First-principles data

Q: What does PBEsol on HSE06 geometries give for a pair made of a Ga-site vacancy and Te at the P position in zinc-blende GaP (charge -1, spin 1/2, about Cs symmetry, nucleus: P with 3 Ga at 2.31 to 2.33 Å, 3.73 Å from the atom with the most spin, mean of 2 alike) (remark: the isotropic part lacks core polarization; in a test radical the isotropic part was over 25% off the all-electron value)?
A: The isotropic ³¹P hyperfine coupling constant is 73.2 MHz and the dipolar ³¹P hyperfine coupling T (A∥ = A_iso + 2T) is 16.9 MHz.